Computed values

* triclinic RbCdInI5Br (P1, No. 1): HSE06 ΔE_f -0.99 eV/atom
* orthorhombic MgCd2Hg2S5 (Imm2, No. 44): MACE-MPA-0 (machine-learned potential) ΔE_f -0.59 eV/atom